{"compound": "Cu3RbSeTe", "space_group": "P3m1", "method": "GGA-PBEsol", "K_0 [GPa]": 18}
{"compound": "CuSSb", "space_group": "Pmn2_1", "method": "PET-OMat-S (machine-learned potential)", "K_0 [GPa]": 72}